[RPBE] interstitial O at the asymmetric 35.4° grain boundary (1 -4 1)/(-11 -4 5) (Σ27) in bcc Mo, site ranked 27 of 87 from the most stable by a learned potential, 0.79 solute atoms per nm² (remark: not checked against measurements): segregation energy, E_seg = E(segregated) − E(most stable site in bulk Mo) = -1.84 eV